Computed values

SrRuNiO6 (space group #149)
functional: GGA-PBEsol
density of states N(E) averaged over approximately E_F ± 0.4 eV: 0.493 states/eV per atom
spin polarization around the Fermi energy: 33.34 %
largest single-site spin moment (m_max): 0.929 Bohr magnetons

In5N2PAs2 (space group #44), neutral vacant N site, supercell size: 30 atoms
functional: r2SCAN+D3(BJ)
density of states N(E) averaged over approximately E_F ± 0.4 eV: 0.137 states/eV per atom